(2×1)-O/Mo(110) with 1/2 ML of O at 3-fold sites, reaction [C4H9S]* + MoCl5 → Cl* + [C4H9S]MoCl4 at a full inhibitor layer of butanethiol (bound by BuSH → C4H9S* + ½ H2; 5.0 per nm²), 1.82 nm² cell; r²SCAN+rVV10 (remark: an unconfirmed saddle); shorter reacting Mo–S bond distance at the saddle point: 2.92 angstrom; reacting Mo-S distance at the transition state (longer of two): 2.99 angstrom; shorter reacting Mo–Cl bond distance at the saddle point: 2.46 angstrom; reacting Mo-Cl distance at the transition state (longer of two): 3.20 angstrom